Calculated properties

Ga1 Ni7 (space group No. 187) / r2SCAN / volume 11 Å³ per atom
Ga5 Zn3 (space group No. 166) / r2SCAN / volume 17 Å³ per atom
Br8 Ce1 In1 Sn2 (space group No. 10) / r²SCAN+U / volume 37 Å³ per atom
Sc4PtAl3 (space group P4/mmm) / r2SCAN / volume 19 Å³ per atom
Bi4Cu4Se9 (space group Pnma) / r2SCAN / volume 24 Å³ per atom
KTlAl2I8 (space group R-3) / r²SCAN+rVV10 / volume 43 Å³ per atom
Cr1 O6 Se1 Y1 (space group No. 163) / r²SCAN+U / volume 11 Å³ per atom
At1 Br5 Na6 (space group No. 12) / r²SCAN+rVV10 / volume 27 Å³ per atom
ScZrIrZn (space group F-43m) / r2SCAN / volume 18 Å³ per atom
Ga3 Ge1 Ni4 Sr2 (space group No. 115) / r2SCAN / volume 18 Å³ per atom
F6 Mn1 Mo1 Na1 (space group No. 163) / r²SCAN+U / volume 14 Å³ per atom
Cs4 I8 Rb3 Tl1 (space group No. 166) / r²SCAN+rVV10 / volume 51 Å³ per atom
Co1 Si3 Sm1 (space group No. 107) / r2SCAN / volume 16 Å³ per atom
Ce3 Pa1 Rb4 S8 (space group No. 166) / r²SCAN+rVV10 / volume 29 Å³ per atom
Au2 Pd4 Pt3 (space group No. 12) / r2SCAN / volume 16 Å³ per atom
Ca2 Mn1 O6 Pt1 (space group No. 12) / r²SCAN+U / volume 11 Å³ per atom
B4 Sc1 W1 (space group No. 71) / r2SCAN / volume 9 Å³ per atom
Ca1 Mg3 Rh4 (space group No. 123) / r2SCAN / volume 16 Å³ per atom
Co2 La3 Ni4 (space group No. 12) / r2SCAN / volume 19 Å³ per atom
Br1 C1 Pu1 (space group No. 12) / r²SCAN+rVV10 / volume 22 Å³ per atom
Cu1 F6 Hg1 Ni1 (space group No. 102) / r²SCAN+U / volume 13 Å³ per atom
Au1 Br8 Fe2 Tl1 (space group No. 2) / r²SCAN+U+rVV10 / volume 32 Å³ per atom
Bi1 Ge2 Pd7 (space group No. 139) / r2SCAN / volume 17 Å³ per atom
C1 Li3 Mn1 O7 Si1 (space group No. 11) / r²SCAN+U / volume 10 Å³ per atom
lithium tetrabromoaluminate (space group No. 112) / r²SCAN+rVV10 / volume 30 Å³ per atom
Au1 Pt2 S4 (space group No. 10) / r2SCAN / volume 19 Å³ per atom
Al3 Ir2 Ni1 Ti1 Zr2 (space group No. 38) / r2SCAN / volume 16 Å³ per atom
Cs5PdAuO2 (space group P4/mmm) / r²SCAN+rVV10 / volume 36 Å³ per atom
Cl7 Rb3 Ta1 (space group No. 127) / r²SCAN+rVV10 / volume 30 Å³ per atom
N3 Ra1 Re1 (space group No. 15) / r2SCAN / volume 20 Å³ per atom
Ce2 N2 S1 (space group No. 164) / r2SCAN / volume 18 Å³ per atom
cubic rubidium telluride / r²SCAN+rVV10 / volume 51 Å³ per atom